According to DFT-PBEsol, Sn substituting for Nb (6-fold site) in Nb3B2 (P4/mbm) (1 in 18) has a substitution energy of 3.93 eV.
At the DFT-PBEsol level, Al substituting for Fe (next to 4 Co and 4 Fe) in Fe7Co2 (P-3m1) (1 in 28) (remark: doubtful) shows a substitution energy of -1.06 eV.
At the SevenNet-0 (machine-learned potential) level, a Sb substitutional on Sn (site 2 of 2) in Sn2MoNbS8 (Pmm2, No. 25) (1 in 4) (remark: doubtful: it includes the strain energy of another functional's geometry) shows a substitution energy of 0.34 eV.
According to r²SCAN+rVV10, a P substitutional on Te (site 1 of 5) in Zn2Cd4STe5 (Cm, No. 8) (1 in 15) has a substitution energy of 1.48 eV.
According to DFT-r2SCAN, a Ni substitutional on Zn in orthorhombic zinc silicon nitride (Pna21, No. 33) (1 in 8) has a substitution energy of 1.48 eV.
According to AM05, an In substitutional on Hg in HgMg3Te4 (P-43m, No. 215) (1 in 4) (remark: doubtful: it includes the strain energy of another functional's geometry) has a substitution energy of 0.37 eV.
According to DFT-PBEsol, a Sc substitutional on Ca in a sheet of CaS2O6 (1 in 4) has a substitution energy of 2.33 eV.
At the DFT-r2SCAN level, a Br substitutional on Cl in SnCs2Cl2At2 (I4/mmm, No. 139) (1 in 10) shows a substitution energy of 0.31 eV.
According to DFT-r2SCAN, a Pb substitutional on As in Nb3AsSe3 (P63/m, No. 176) (1 in 4) has a substitution energy of 2.94 eV.
At the optB88-vdW level, an Al substitutional on Sn (site 3 of 3) in Sn5SrTe6 (C2/m, No. 12) (1 in 15) (remark: doubtful: it includes the strain energy of another functional's geometry) shows a substitution energy of 0.32 eV.
At the rVV10 level, an Al substitutional on Ti in Sn3TiS2Se6 (P3m1, No. 156) (1 in 4) shows a substitution energy of 1.48 eV.
At the DFT-r2SCAN level, Bi substituting for Ca in CaZnO2 (Pnma) (1 in 8) shows a substitution energy of 6.67 eV.
At the r²SCAN+D4 level, a S substitutional on O in TlNa2PO4 (I-42m, No. 121) (1 in 16) (remark: doubtful: it includes the strain energy of another functional's geometry) shows a substitution energy of 2.63 eV.
According to PET-OMAD-S (machine-learned potential), a Zn substitutional on Al (next to 2 Ir and 6 Rh) in Al6Rh5Ir (C2/m, No. 12) (1 in 18) has a substitution energy of 0.98 eV.
According to r²SCAN+SOC, a Tl substitutional on Al in AlCo2Si2 (P-3m1, No. 164) (1 in 6) has a substitution energy of 3.57 eV.
According to r²SCAN+rVV10, a Ba substitutional on K in beta-KP2SbSe6 (P21, No. 4) (1 in 4) (remark: doubtful: it includes the strain energy of another functional's geometry) has a substitution energy of -1.55 eV.